{"formula": "thermal MoSi2 ALD on the Si termination of hexagonal MoSi2(10-11) with MoOCl4 in the first half-cycle and SiH2I2 in the second", "case": "doses: 10 Pa for 2 s then 100 Pa for 10 s, with 5 s purges", "xc": "a mean-field microkinetic model on optB88-vdW//rev-vdW-DF2 (worse than guessing on published processes)", "remark": "this model missed its lab check; some by-products' volatility is assumed; saturation is unsure, as dense layers rebuild the surface; no growth of MoSi2, with solid MoCl2 favoured; that may be false, as this functional puts deposition too far uphill", "net Mo growth per cycle at 200 °C [atoms/nm²]": 0.00, "net Si growth per cycle at 200 °C [atoms/nm²]": -0.023}